First-principles data

Q: What does r2SCAN+D3(BJ) give for AuGaNI in R3m?
A: The near-Fermi-level density of states (DOS, window half-width ≈ 0.2 eV) is 0.296 states/eV per atom and the average v_F is 6.806 10⁵ m/s.

Task: estimate the r2SCAN+D3(BJ) result for Na6PBi in P-6m2.
Answer: computed E_g^dir 0.361 eV

Q: What does GGA-PBE give for InGaAl2Sb4 in Pmm2?
A: The harmonic mean of the directional hole effective masses is 0.092 m_0.

Q: What does rev-vdW-DF2 give for Au7Pd3Sn2Bi3 in P3m1 (remark: doubtful: it includes the strain energy of another functional's geometry)?
A: The ΔH_f is -0.06 eV/atom.

Q: What does rev-vdW-DF2 give for a 2D slab of SnPtS2Se2 (+0.5% uniaxial strain in its plane, at right angles to a shortest lattice vector)?
A: The electron effective mass is 0.50 m_0.

Q: What does GGA-PBEsol give for HfTi3O8 in Cm (-2% biaxial strain in the (100) plane)?
A: The computed E_g^dir is 2.951 eV.

Q: What does GGA-PBEsol give for W2In2BC in Amm2 (on the lattice of W2Al2BC)?
A: The mean NN distance is 2.078 Å and the average In-site bond length (first coordination sphere) is 2.316 Å.

Q: What does PBE+D3(BJ) give for In3GaSe4 in P3m1 (+1% biaxial strain in the (10-10) plane)?
A: The cell volume per atom is 28.5 Å^3/atom.